DFT results

1. the gas-phase oxidative addition CoCl2 + Si2H6 → Co(SiH3)2Cl2: ωB97M-V//ωB97X-D3(BJ) (remark: this method missed its lab check on transition metals' reaction enthalpies; a species has a lower, rearranged form; the bond is only partly broken in the product; a species is a high-lying doublet, not what would really form) ΔrH(298 K) 58.3 kJ mol⁻¹, Gibbs free energy of reaction at 100 °C and 1 bar 115.9 kJ mol⁻¹, Gibbs free energy of reaction at 200 °C and 1 bar 131.4 kJ mol⁻¹, Gibbs free energy of reaction at 300 °C and 1 bar 146.7 kJ mol⁻¹, Gibbs free energy of reaction at 400 °C and 1 bar 161.8 kJ mol⁻¹
2. hafnon (HfSiO4), complex of the O vacancy and substitutional F on the O site, charge +3: r²SCAN (remark: such values missed their lab check, which had only other elements; the frozen core may make Hf's shifts 10 to 20% too large) Hf 4f XPS binding energy shift from the pristine host (initial-state approximation, one atom 3.0 Å away from the defect center) 0.82 eV, Hf 4f XPS binding energy shift from the pristine host (initial-state approximation, one atom 3.1 Å away from the defect center) 0.97 eV, Hf 4f XPS binding energy shift from the pristine host (initial-state approximation, one atom 3.6 Å away from the defect center) 0.64 eV, Hf 4f XPS binding energy shift from the pristine host (initial-state approximation, one atom 3.8 Å away from the defect center) 0.98 eV, Hf 4f XPS binding energy shift from the pristine host (initial-state approximation, one atom 4.8 Å away from the defect center) 1.20 eV
3. Ir (space group Fm-3m), free-standing wire, 2.15 nm across and running along [110],, 69 atoms per repeat, 300 K, current along the wire: RPBE on rescaled r2SCAN geometries (remark: not checked against measurements) ballistic-limit conductance (chemical potential shift Δμ = -0.2 eV) 69.3 G₀, ballistic-limit conductance (chemical potential shift Δμ = -0.1 eV) 72.7 G₀, ballistic-limit conductance (chemical potential shift Δμ = +0.1 eV) 67.0 G₀, ballistic-limit conductance (chemical potential shift Δμ = +0.2 eV) 67.8 G₀
4. clean bixbyite In2O3(111) surface, etch step Cl2(g) → Cl (on 1 In and 1 O) + Cl (on 2 In), with the surface's In-O parted (Cl2 breaking its Cl-Cl bond), 1.78 nm² cell: transition-state theory on r2SCAN+rVV10 (remark: not checked against measurements; a barrierless path may exist; a lower path may exist) common logarithm of the rate coefficient in s⁻¹ for crossing the barrier from the adsorbed state at 25 °C 10.7, common logarithm of the rate coefficient in s⁻¹ for crossing the barrier from the adsorbed state at 250 °C 11.2, common logarithm of the rate coefficient in s⁻¹ for crossing the barrier from the adsorbed state at 600 °C 11.4
5. MoSi2 (space group I4/mmm), vacancy-mediated Sc diffusion, on Mo's site, paired with a vacancy of Mo, rich limits set by the pure elements or spontaneous vacancies, ignoring other compounds: optB86b-vdW on r2SCAN geometries (remark: the same calculation in r2SCAN missed its lab check; may not be converged with the cell's size; an upper bound; diffusion in real samples may be far faster) Mo-rich activation energy for diffusion via equilibrium vacancies 9.32 eV, Si-rich activation energy for diffusion via equilibrium vacancies 7.95 eV
6. Y-substituted Al site in an a-Al2O3 stack with Mo(110) electrodes on both sides and 6.2 more O per square nanometre, 8.5 Å from the electrode's outer plane at interface 2, in the amorphous Al2O3, at a site bonded to 4 O, 8.9×10¹³ per cm²: HSE (remark: one site in one model; the defect moves or rebonds away from this site) stable charge state for EF at the electrode Fermi level 0.00 e, number of electrons transferred from the defect to the electrode (Bader) 0.08, d_min of the Y atom (bond to O) 2.030 Å, Bader charge of the Y atom 2.24 e
7. a-InGaO (In:Ga = 2:1), Ga atom (bonded to 4 O; 3.45 Å from the defect) at interstitial H (charge -1; as H on metal; nearest metals In at 1.8 Å, In at 1.8 Å, Ga at 3.0 Å, Ga at 3.1 Å and In at 3.3 Å): r²SCAN (remark: not checked against measurements; a learned potential made the glass; usually not the lowest form at this charge; without the cell's charged background, about 0.2 eV higher per unit of positive charge; with the core hole its sign may differ) Ga 1s XPS binding energy shift (initial-state approximation) referenced to the mean of all Ga sites in the defect-free film -0.13 eV, initial-state Ga 1s core-level binding energy shift relative to the same atom in the defect-free structure -0.13 eV
8. sublimation In2(C8H15N2)2(Et)4(s) → In2(C8H15N2)2(Et)4(g) (C8H15N2 has SMILES CCC(C)N=C1CCC[N-]1), molecular crystal, space group P21/c, 2 formula units per primitive cell, hypothetical packing copied from the Al analogue: PBE0-D4//rev-vdW-DF2 (remark: the same calculation in rev-vdW-DF2 missed its lab check on differences between like compounds; the real compound may be bridged, and far less volatile) magnitude of the static lattice energy (vibrations neglected) 139.5 kJ mol⁻¹, approximate solid-to-gas enthalpy change at 298 K (static energy change − 2RT) 134.5 kJ mol⁻¹, D4 term of the sublimation energy excluding zero-point and thermal effects 160.3 kJ mol⁻¹
9. surface-fluorinated α-Al2O3(0001), 15.3 F nm⁻², ligand transfer F* + SiH2Cl2 → Cl* + SiH2FCl, which hands Cl to a top Al atom (originally bonded to 3 O and 3 F), 1.37 nm² cell: transition-state theory on RPBE//r2SCAN+rVV10 (remark: r2SCAN+rVV10 missed its lab check on barriers; a surface atom is also pulled from its site) log10(rate/s⁻¹) per free site, from the gas at 1 Torr and 150 °C -41.6, log10(rate/s⁻¹) per free site, from the gas at 1 Torr and 250 °C -33.3, log10(rate/s⁻¹) per free site, from the gas at 1 Torr and 350 °C -27.7
10. non-crystalline SiO2 of normal mass density from a bond-switching simulation, one Cl2 molecule, at one cell's bottleneck, in a ring of 7 Si and 7 O atoms, centred 2.54 Å from the nearest atom of the undisturbed glass, closest contact Cl to O 2.61 Å: rev-vdW-DF2 on r2SCAN+rVV10 geometries (remark: not checked against measurements; the glass is a bond-switching model) permeation energy barrier ΔE_perm (top of the easiest pathway through the glass, with the free gas as zero) 1.34 eV, bottleneck energy of the easiest diffusion path through the glass, relative to the most stable site 1.91 eV
11. gas-phase reaction MoO2(acac)2 + SiH3NHSiH3 → MoO2(N(SiH3)2)(acac) + Hacac, second reactant: a molecular model of an imide bridge; surface modeled: silicon nitride; Hacac: acetylacetone (enol), acac: acetylacetonate: transition-state theory with Eckart tunneling on ωB97M-V//ωB97X-D3(BJ) (ωB97X-V for some structures) (remark: not checked against measurements) log₁₀[k∞(100 °C)/(cm³ molec⁻¹ s⁻¹)] -19.1, log₁₀[k∞(200 °C)/(cm³ molec⁻¹ s⁻¹)] -18.4, log₁₀[k∞(300 °C)/(cm³ molec⁻¹ s⁻¹)] -17.9, log₁₀[k∞(400 °C)/(cm³ molec⁻¹ s⁻¹)] -17.5
12. Si2Cl6* → SiCl2SiCl3* + Cl* over Si-terminated Mo3Si(110) in the presence of 3.0 CO per nm², 1.35 nm² cell: harmonic transition-state theory on optB88-vdW//rev-vdW-DF2 (remark: the same calculation in rev-vdW-DF2 missed its lab check on clean surfaces' barriers; DFT didn't follow the whole path; may be too fast, as any rise to the separated fragments isn't counted) lg(k_fwd/s⁻¹) at 200 °C 10.2, lg(k_fwd/s⁻¹) at 300 °C 10.4, lg(k_fwd/s⁻¹) at 400 °C 10.6
13. single Zr atom on suspended single-layer 1T-PtS2 with one V_S in the top face: r2SCAN+rVV10 (remark: not checked against measurements; a trap on the path costs more to leave; from below, a trap on the path costs more to leave; assumes that the spin changes freely) Eb(top→bottom) through the sheet, referenced to the landing site 2.83 eV, Eb(bottom→top) through the sheet, referenced to the landing site 0.35 eV
14. reaction of HfCl4 with CH3SH to form Hf(CH3S)Cl3 and HCl in the gas phase: transition-state theory with Eckart tunneling on ωB97M-V//ωB97X-D3(BJ) (remark: this method missed its lab check on rates) log10(k∞/k_coll) at 100 °C -13.4, log10(k∞/k_coll) at 200 °C -11.6, log10(k∞/k_coll) at 300 °C -10.3, log10(k∞/k_coll) at 400 °C -9.4
15. Pd2Si (space group P-62m), substitutional Sc on the Si site, the lowest of the inequivalent sites: optB86b-vdW on r2SCAN geometries (remark: not checked against measurements) Sc impurity formation energy, referenced to bulk Sc and bulk Si -0.28 eV
16. amorphous Al2O3 on an amorphous SiO2 substrate, O atom (bonded to 1 H at 1.05 Å and 2 Al at 1.77 to 1.81 Å; bonded to the added H; 0.6 Å into the amorphous Al2O3 from the interface) at an O vacancy with added H (charge +3; 0.6 Å into the amorphous Al2O3 from the interface) in a stack: r2SCAN ΔSCF on HSE06 geometries (remark: atoms' shifts narrowly missed their lab check; one small model of the interface; includes a wider rearrangement of the stack; atoms move off their sites; the passivant doesn't stay bonded at the defect) defect-induced shift in the O 1s binding energy of the same atom 4.30 eV